When unstrained SnO2 (rutile, P42/mnm) is measured, the band gap is 3.7 eV (0 K).
Task: estimate the HSE06 hybrid DFT result for rutile tin dioxide (space group P4_2/mnm) (+0.75% isotropic strain within the (110) plane).
Answer: calculated minimum direct band gap 2.275 eV